Simulation summary

1. ZnCdTe2 (R3m), Cd_Te⁰ (next to 3 Cd and 1 Zn), 28-atom supercell under -3% (0001) biaxial strain ({111} of the parent cubic lattice), pure-element chemical potentials: MACE-MPA-0 (machine-learned potential) formation energy E_f 1.22 eV
2. Cd4Zn3S5Te2 (R3m), neutral Te-on-Zn antisite (site 2 of 3), 42-atom cell, from the pure elements: GAM (remark: doubtful: it includes the strain energy of another functional's geometry) formation energy E_f 2.92 eV
3. ThHfCa2Br12 (Pmm2), Va_Br⁰ (site 1 of 8), 32-site supercell, all Δμ = 0 relative to the elemental phases: PET-OMat-S+D3(BJ) (machine-learned potential) formation energy E_f 2.32 eV
4. Sc2Pd2Pb (P4/mbm), neutral N interstitial, 30-atom cell, from the pure elements: r2SCAN+SOC (remark: doubtful: it includes the strain energy of another functional's geometry) formation energy E_f -0.80 eV
5. SnGe2Si3N8 (R3m), Ge_Si⁰, 28-site supercell, all Δμ = 0 relative to the elemental phases: r2SCAN meta-GGA formation energy E_f 2.61 eV
6. Ti6N (P-31m), Ti_i⁰, 28-atom simulation cell, N-rich chemical potentials: DFT (PBEsol) formation energy E_f 3.33 eV
7. Sn2Ge2SeTe3 (R3m), neutral Se vacancy, 32-atom cell, from the pure elements: DFT (PBEsol) formation energy E_f 2.32 eV
8. Ta2W2SSe7 (P3m1), neutral Ta vacancy (site 2 of 2), 48-atom cell, from the pure elements: rVV10 formation energy E_f 3.23 eV
9. GaNbMg14 (P-6m2), Va_Mg⁰ (next to 12 Mg), 32-site supercell, all Δμ = 0 relative to the elemental phases: r2SCAN meta-GGA formation energy E_f 0.65 eV
10. Al2InN3 (Imm2), Va_N⁰ (next to 2 Al), 54-site supercell, all Δμ = 0 relative to the elemental phases: r2SCAN meta-GGA formation energy E_f 3.44 eV
11. Au2BaO2 (I41/amd), Va_Au⁰, 30-site supercell, all Δμ = 0 relative to the elemental phases: TM (remark: doubtful: it includes the strain energy of another functional's geometry) formation energy E_f 0.93 eV
12. Al8PAs3Sb4 (Pm), Va_Sb⁰ (site 4 of 4), 32-site supercell, all Δμ = 0 relative to the elemental phases: DFT (PBEsol) formation energy E_f 2.81 eV